Simulation summary

## zinc blende AlN with Mg on 25% of the cation sites and Hf on 25% of the cation sites, stress-free, one quasi-random Al24Mg12Hf12N48 cell
HSE06 on r2SCAN+rVV10 geometries results
remark: this method missed its lab check
theoretical bandgap (counting any defect levels): 2.49 eV

## La,Y-codoped t-Hf₀.₅Zr₀.₅O₂ (P42/nmc) with 3.12% La and 3.12% Y on the cation sublattice and 1.56% of O sites vacant for charge compensation, stress-free, Hf₁₅Zr₁₅LaYO₆₃ SQS supercell, one configuration
HSE06 on r2SCAN+rVV10 geometries results
remark: not checked against measurements; the tetragonal cell is distorted, and is tetragonal only on average
theoretical bandgap (counting any defect levels): 5.61 eV

## monoclinic (P21/c) HfO2 with Al on 6.25% of the cation sites, Ti on 3.12% of the cation sites and compensating vacancies on 1.56% of the O sites, stress-free, one quasi-random Hf29Al2TiO63 cell
HSE06 on r2SCAN+rVV10 geometries results
remark: not checked against measurements
theoretical bandgap (counting any defect levels): 4.92 eV

## (La, Y)-codoped HfO₂ in the antipolar Pbca structure (6.25% and 6.25% cation substitution, respectively, with compensating vacancies at 3.12% of O sites), stress-free, Hf₂₈La₂Y₂O₆₂ SQS supercell, one configuration
HSE06 on r2SCAN+rVV10 geometries results
remark: not checked against measurements
theoretical bandgap (counting any defect levels): 5.63 eV

## Al-substituted rutile TiO₂ (8-f.u. supercell, 2 Al_Ti, 1 oxygen vacancy), lowest-energy config. found, (101) film, ε_biaxial = -2%, SG P1
HSE06 on r2SCAN+rVV10 geometries results
remark: not checked against measurements
theoretical bandgap: 3.87 eV

## polar Pca2₁ HfO₂ with anion-site N at 6.25% and charge-compensating O vacancies at 3.12% of the O sites, polar–spacer layer exchange pathway, uniform ferroelectric switching in a Hf₃₂O₅₈N₄ supercell at zero stress
HSE06 on r2SCAN+rVV10 geometries results
theoretical bandgap (at the transition state): 4.59 eV

## Pca2_1 HfO₂:Ce (12.5% of cation sites) with the dopants placed in successive adjacent cation planes perpendicular to the polar phase's c axis, polar–spacer layer exchange pathway, uniform ferroelectric switching in a Hf₂₈Ce₄O₆₄ supercell at zero stress
HSE06 on r2SCAN+rVV10 geometries results
remark: another path to the same state is lower
theoretical bandgap (at the transition state): 4.00 eV

## anatase TiO₂ with 3 Ti replaced by Hf in a supercell of 8 formula units, SQS, no configurational averaging, zero stress, space group: P2
LDA results
remark: not checked against measurements
theoretical bandgap: 2.25 eV

## antipolar orthorhombic (Pbca) HfO2 with uncompensated vacancies on 3.12% of the O sites, clamped to the polar phase's (001) plane at 0% biaxial strain, in its own lowest orientation, Hf32O62 cell
HSE06 on r2SCAN+rVV10 geometries results
remark: not checked against measurements
theoretical bandgap (counting any defect levels): 2.25 eV

## polar orthorhombic (Pca21) ZrO₂ with Al on 6.25% of the cation sites and compensating vacancies on 1.56% of the O sites, (111) film, εxx = εyy = 0%, single SQS cell (Zr₃₀Al₂O₆₃)
HSE06 on r2SCAN+rVV10 geometries results
remark: not checked against measurements
theoretical bandgap (counting any defect levels): 5.16 eV

## wurtzite AlN with Mg on 16.7% of the cation sites and Ta on 8.33% of the cation sites, (0001) film at -3% biaxial strain, one quasi-random Al36Mg8Ta4N48 cell
r2SCAN+rVV10 results
remark: the same calculation in HSE06 missed its lab check
theoretical bandgap (counting any defect levels): 2.00 eV

## wurtzite ZnO doped with Mg (25% of all cation sites), with the dopants filling adjacent c-planes in sequence, fully relaxed Zn₃₆Mg₁₂O₄₈ supercell
LDA results
remark: the same calculation in HSE06 missed its lab check
theoretical bandgap (counting any defect levels): 1.24 eV